Formula; Space group; Method; net magnetic moment μ [μ_B/atom]
cubic AlNi3H; Pm-3m, no. 221; DFT-r2SCAN; 0.00
orthorhombic Sc4AsTe3; Cmmm, no. 65; DFT-r2SCAN; 0.00
triclinic TiSeF8; P-1, no. 2; r2SCAN+rVV10; 0.00
hexagonal IrNi11; P-62m, no. 189; DFT-r2SCAN; 0.74
monoclinic Ge3MoN3; C2/c, no. 15; DFT-r2SCAN; 0.00
orthorhombic GaFeGe; Fddd, no. 70; DFT-r2SCAN; 0.65
monoclinic FeVO4 (iron vanadate); Cc, no. 9; r2SCANh; 0.00
triclinic Cs4NaPbN3S3; P1, no. 1; DFT-r2SCAN; 0.00